Calculated properties

Compound  Symmetry  Theory  Volume per atom [Å^3/atom]
CuHoCaSe2S  Cmcm, #63  r²SCAN  21.8
ZnRh5Ti2B2  P4/mbm, #127  r²SCAN  12.5
Hf3O  R32, #155  r²SCAN  17.1
PtCo2MnN  P4/mmm, #123  r²SCAN  11.3
TbAsS  Pnma, #62  r²SCAN  20.9
MgPd7As2  I4/mmm  r²SCAN  16.1
MgCu2SbS4  I-42m, #121  r²SCAN  21.3
Mg5Pd6In  Immm  r²SCAN  16.0
VNdGe3  P6_3/mmc, #194  r²SCAN  19.2
C20H13N3OS  P-1, #2  r²SCAN+rVV10  9.8
Cu3Pt4Mn  I4/mmm, #139  r²SCAN  13.8
Pd5Mn2Mg  I4/mmm, #139  r²SCAN  15.0
Zn2Cu2Ca3Sb4  P-3m1, #164  r²SCAN  24.3
CuIr3Rh4  C2/m, #12  r²SCAN  13.7
Sn3Cu8Ca  P3m1, #156  r²SCAN  15.5
Cu3Ti4Zr2N3  C2/c, #15  r²SCAN  12.9
Sr2Zn3Al2  C2/m  r²SCAN  22.9
RhNi3Ti3  P6_3/m, #176  r²SCAN  13.3
In2AuLa2  C2/m, #12  r²SCAN  28.6
ScTa2B6  P6/mmm  r²SCAN  9.2
Ga2Rh7Sr3  R-3m, #166  r²SCAN  18.2
RhNiMg2  P4/mmm, #123  r²SCAN  14.2
Ca3Sr2Ba4  C2/m, #12  r²SCAN  56.0
Cm(SO4)Cl  P2_1/c, #14  r²SCAN  14.8